DFT results

| formula | symmetry | case | theory | vacuum work function [eV] |
|---|---|---|---|---|
| tetragonal SrAu₂P | I-4m2, #119 | (100) slab, 6.5 Å thin film | PBEsol | 3.67 |